## interstitial H near the interface of SiO2 on Ge(001), 2.4 Å into the amorphous SiO2 from interface 2, bonded to 1 O at charge +1, bonded to 1 H at charge -1
HISS results
remark: one site in one model; shallow levels aren't counted; the defect moves or rebonds away from this site; its depth differs with its charge
thermodynamically stable charge state with the Fermi level at the Ge valence band maximum: 1 e
stable charge state at the Ge CBM: -1 e

## H_i in the interfacial region of GeO2 on Ge(001), 0.1 Å into the Ge from interface 2, bonded to 1 O at charge +1, bonded to 1 O at charge -1
HSE06 hybrid DFT results
remark: one site in one model; shallow levels aren't counted; the H stays a proton, with its electrons on the stack's own atoms
thermodynamically stable charge state with the Fermi level at the Ge valence band maximum: 1 e
stable charge state at the Ge CBM: -1 e